compound  symmetry  experimental value  functional  bulk modulus [GPa]
Pd  Fm-3m  bulk modulus = 193.1 GPa (fcc, 298 K, derived from single-crystal elastic constants)  PBEsol  206